Simulation summary

HSE run on AlO3Y (Pnma), Al 2p3/2 core level finished: E_B referred to the valence-band maximum (VBM) = 70.72 eV
HSE run on C9H15GdO12 (Cc), C 1s core level finished: E_B referred to the valence-band maximum (VBM) = 283.21 eV
HSE run on Ca3Cu2O5 (Immm), O 1s core level finished: E_B referred to the valence-band maximum (VBM) = 526.91 eV
r²SCAN run on beta-Li3O4Ta, O 1s core level, reference: IrO2, in space group 136 finished: E_B referred to the valence-band maximum (VBM) = 527.86 eV, core-level ΔE_b = -2.14 eV, initial-state term of the binding energy shift ΔE_B = -3.99 eV, final-state screening contribution to the chemical shift = 1.85 eV
HSE run on Ca3MgO4 (Pmmm), Ca 2p3/2 core level finished: E_B referred to the valence-band maximum (VBM) = 342.06 eV
HSE run on O2V(M), V 2p3/2 core level finished: E_B referred to the valence-band maximum (VBM) = 512.65 eV
HSE run on c-Zr3N4 (I-43d), N 1s core level finished: E_B referred to the valence-band maximum (VBM) = 394.55 eV
r²SCAN run on Cu2O (Cmcm), Cu 2p core level, reference: copper, in space group 225 finished: E_B referred to the valence-band maximum (VBM) = 932.73 eV, core-level ΔE_b = 0.03 eV, initial-state term of the binding energy shift ΔE_B = -0.75 eV, final-state screening contribution to the chemical shift = 0.78 eV
r²SCAN run on CuAu-ordered CuInS2 (P-4m2), Cu 2p core level, reference: copper, in space group 225 finished: E_B referred to the valence-band maximum (VBM) = 932.19 eV, core-level ΔE_b = -0.51 eV, initial-state term of the binding energy shift ΔE_B = -1.49 eV, final-state screening contribution to the chemical shift = 0.98 eV
r²SCAN run on BaCu3O4 (Cmmm), Ba 3d core level, reference: barium, in space group 229 finished: E_B referred to the valence-band maximum (VBM) = 779.26 eV, core-level ΔE_b = -1.24 eV, initial-state term of the binding energy shift ΔE_B = -2.88 eV, final-state screening contribution to the chemical shift = 1.64 eV
r²SCAN run on ordered BaZr0.25Ti0.75O3 (I4mm), O 1s core level, reference: IrO2, in space group 136 finished: E_B referred to the valence-band maximum (VBM) = 527.69 eV, core-level ΔE_b = -2.31 eV, initial-state term of the binding energy shift ΔE_B = -3.45 eV, final-state screening contribution to the chemical shift = 1.14 eV
HSE run on ZrCuSiAs-type AsLaOZn (P4/nmm), Zn 2p3/2 core level finished: E_B referred to the valence-band maximum (VBM) = 1019.00 eV
HSE run on BaCu2O2 (I4_1/amd), O 1s core level finished: E_B referred to the valence-band maximum (VBM) = 527.99 eV
HSE run on hexagonal GeSb4Te7 (P-3m1), Te 3d5/2 core level finished: E_B referred to the valence-band maximum (VBM) = 569.53 eV
HSE run on O6PdSr4 (R-3c), Pd 3d5/2 core level finished: E_B referred to the valence-band maximum (VBM) = 335.68 eV
r²SCAN run on Ca2Ga2O5 (Ima2), Ca 2p core level, reference: calcium, in space group 225 finished: E_B referred to the valence-band maximum (VBM) = 344.49 eV, core-level ΔE_b = -1.71 eV, initial-state term of the binding energy shift ΔE_B = -4.30 eV, final-state screening contribution to the chemical shift = 2.59 eV